Computed values

Ba2Ag2SeTeF2 in P4mm, antimony incorporated on the tellurium sublattice, on 1 of 4 sublattice sites
functional: HLE16
remark: doubtful
net spin moment of the cell: 0.991 μB

HfVO4 in P2/c, neutral lithium at an interstitial site, cell size N_atoms = 24
functional: r2SCAN+D3(BJ)
net spin moment of the cell: 5 μB
largest spin moment on one atom: 1.309 μB